Simulation summary

HSE06 on r²SCAN geometries gives an O atom (bonded to 3 In and 1 Zn; 3.61 Å from the defect) at interstitial H (charge +1; as a hydroxyl; nearest metals Zn at 2.5 Å, Ga at 2.6 Å, In at 2.6 Å, Zn at 2.9 Å and In at 3.1 Å) in amorphous phase of InGaZnO4 (270 K/ps quench) (remark: such values missed their lab check; a learned potential made the glass) an electric quadrupole coupling constant C_Q of the O-17 nucleus of 1.43 MHz.